## FeAl6Si2 in P-62m
DFT-r2SCAN results
density: 3.33 g cm⁻³
energy relative to the most stable decomposition products: 94 meV atom⁻¹
cohesion energy: 3.97 eV atom⁻¹
electronic DOS g(E_F): 0.19 per eV per atom

## MgCd2Se2S in Cc, No. 9
DFT-r2SCAN results
density: 4.54 g cm⁻³
energy relative to the most stable decomposition products: 44 meV atom⁻¹
cohesion energy: 3.00 eV atom⁻¹